Computed values

With DD-PBE0 on HSE06 geometries, we obtain for the (Ba_Hf–V_O) defect complex in monoclinic HfO2 (charge -3, spin 1/2, on the O site with 3 Hf at a mean 2.08 Å, about C1 symmetry, nucleus: Ba with 7 O at 2.39 to 3.08 Å, part of the defect, 3.39 Å from the atom with the most spin) (remark: the isotropic part lacks core polarization) an isotropic ¹³⁷Ba hyperfine coupling a of -2.56 MHz and an anisotropic ¹³⁷Ba hyperfine parameter b (A∥ = a + 2b) of 8.01 MHz.
Calculations on SnS-type monolayer SnS (at -2% strain along the armchair axis with the other axis held, in a form that is relaxed from a start with the two planes slid opposite ways, and the metals close together between the chalcogens, on the polar form's lattice) with r2SCAN+rVV10 (remark: not checked against measurements) yield a total energy minus that of the polar form of 451.29 meV per 4-atom cell.
With r2SCAN + harmonic transition-state theory, we obtain for a threefold-coordinated Ga atom with one dangling bond and three N neighbours, near the interface between SiO2 and the polar faces of Al0.25Ga0.75N (0.6 Å into the Al0.25Ga0.75N from interface 1, the metal face, (0001), of Al0.25Ga0.75N against SiO2, total charge 0, reaction: among the atoms of Ga• + NH3, a step that breaks N-H and forms Ga-H) (remark: one path at one site in one model; a more direct path may be much lower; only H's modes are counted, with one too many at the saddle; no tunnelling; not checked against measurements) a factor by which the forward reaction is faster with hydrogen than with deuterium at 125 °C of 3.5 and a factor by which the forward reaction is faster with hydrogen than with deuterium at 400 °C of 1.9.
With r2SCAN+rVV10, we obtain for a single Ta atom on unsupported pristine trigonal-prismatic (1H) monolayer WSe2 at 2% equibiaxial tensile strain (where it lands, in a periodic sheet of 81 atoms) a HOMO energy relative to the vacuum level on the atom's side of -4.37 eV and a LUMO energy relative to the vacuum level on the atom's side of -3.96 eV.
With RPBE on rescaled r2SCAN geometries, we obtain for the Cu_Ru + C_i defect complex in Ru (space group P63/mmc, No. 194) (96-site supercell) (remark: not checked against measurements; only an order of magnitude, with no vibrational entropy) a log₁₀ K_eq for the pairing reaction X + Y ⇌ XY at 100 °C (dilute limit, concentrations normalized per host atom) of 3.0 and a log₁₀ K_eq for the pairing reaction X + Y ⇌ XY at 400 °C (dilute limit, concentrations normalized per host atom) of 2.2.
Calculations on an In atom (bonded to 4 O at 2.06 to 2.15 Å) in In-Ga-Zn oxide (amorphous, 10:1:1 metal atomic ratio) (defect-free, quenched sample 6) with LAK on r2SCAN geometries (remark: such values missed their lab check, which had only other elements; a learned potential made the glass) yield a ¹¹⁵In nuclear quadrupole coupling constant (C_Q) of 305 MHz.
With LAK on r2SCAN geometries, we obtain for an O atom (bonded to 2 In and 2 Zn; 2.49 Å from the defect) at interstitial H (charge -1; as a hydroxyl; nearest metals Zn at 2.5 Å, In at 2.6 Å, Zn at 2.9 Å, In at 2.9 Å and Zn at 3.4 Å) in In-Ga-Zn oxide (amorphous, 1:1:4 metal atomic ratio) (remark: such values missed their lab check; a learned potential made the glass; metals trap two of the electrons, and in HSE06 such forms are almost never as stable as charge +1; includes a lasting rearrangement of the glass) a ¹⁷O quadrupole coupling constant (C_Q) of -2.43 MHz.
Calculations on Ca on Al's site next to interstitial H in wurtzite AlN (space group P63mc) (net spin 0 μB at charge 0 and 1 μB at charge -1, in a metastable form at charge -1) with hybrid DFT (HSE06) (remark: one charge is never the lowest (negative U); such energies were too low in their lab check) yield a vertical defect-to-conduction-band transition energy, initial charge -1 of 3.60 eV and a vertical transition energy for radiative hole capture, initial charge state -1 of 2.00 eV.
Calculations on gaseous Mn(PH2)Cp with ωB97M-V//ωB97X-D3(BJ) yield a ground-state spin multiplicity of 6.
Calculations on Al on Ge's site next to Ga on Ge's site in rutile GeO2 (space group P42/mnm) (charge 0, spin 1, about Cs symmetry, nucleus: Al with 6 O at 1.84 to 2.00 Å, part of the defect, 2.0 Å from the atom with the most spin) with hybrid DFT (HSE06) (remark: the isotropic part lacks core polarization) yield a ²⁷Al isotropic hyperfine coupling constant of -7.37 MHz and a ²⁷Al anisotropic hyperfine constant b (A∥ = a + 2b) of 0.52 MHz.
Calculations on an O atom (bonded to 2 In and 1 Ga; 2.80 Å from the defect) at interstitial H (charge -1; as H on metal; nearest metals Zn at 1.6 Å, In at 1.9 Å, Zn at 2.5 Å, Ga at 3.5 Å and Ga at 3.5 Å) in amorphous InGaZnO4 with DFT (r2SCAN) (remark: such values missed their lab check; a learned potential made the glass; usually not the lowest form at this charge) yield a ¹⁷O quadrupole coupling constant (C_Q) of 6.10 MHz and an EFG tensor asymmetry of 0.59.
Calculations on the point defect Zr_Ni in Ni2Al3 (space group P-3m1, No. 164) (rich limits set by the pure elements or spontaneous vacancies, ignoring other compounds) with optB86b-vdW on r2SCAN geometries (remark: not checked against measurements) yield a heat of solution of bulk zirconium at the Ni-rich limit of 2.66 eV and a heat of solution of bulk zirconium at the Al-rich limit of 1.11 eV.
With DD-RSH-CAM, we obtain for the point defect K_Sr in cubic SrTiO3 (remark: the perfect host is probably unstable at 0 K; this charge state isn't settled) a d_min(K–O), q = +1 of 2.74 Å and a magnitude of the K displacement from its lattice site for defect charge +1 of 0.02 Å.
Calculations on Te-doped InAlP2 (P4̅m2), 3.12% Te_P, 6.8×10²⁰ cm⁻³ (ordered alloy, periodic array of neutral dopants, at the undoped r2SCAN lattice, no spin-orbit coupling) with HSE06 on r2SCAN geometries (remark: not checked against measurements) yield a shift of the valence band maximum on doping, referenced to the host atomic cores of -0.038 eV, a VBM spectral weight of 99 %, a Te-projected weight of the valence-band edge of 3.2 %, a ΔE_CBM (doped minus undoped, host cores aligned) of -0.098 eV, a retained spectral weight at the conduction band minimum (CBM) of 93 % and a proportion of the CBM wavefunction residing on Te of 1.7 %.
Calculations on a single Sn adatom at a close-packed step of V(110) with RPBE (remark: the same calculation in r2SCAN+rVV10 missed its lab check on barriers) yield a hop barrier on the terrace at the top of the step of 0.076 eV, a diffusion barrier for hopping along the lower step edge of 0.207 eV, a descent saddle-point energy for the hop mechanism, relative to the upper-edge adsorption site of 0.911 eV, an Ehrlich-Schwoebel (ES) barrier, hopping mechanism, as descent saddle minus terrace saddle of 0.854 eV, an E_ex for descent of the step (from the upper edge) of 0.271 eV and a saddle-point energy for step descent by exchange relative to the terrace-diffusion saddle point of 0.213 eV.
Calculations on the (Hf_Zr–Ti_Zr) defect complex in m-ZrO2 (charge -1, spin 1/2, about C1 symmetry, nucleus: Zr with 7 O at 2.06 to 2.29 Å, 3.43 Å from the atom with the most spin) with DD-PBE0 on HSE06 geometries yield a spin density integrated over the atom's Voronoi cell of 0.004 electrons.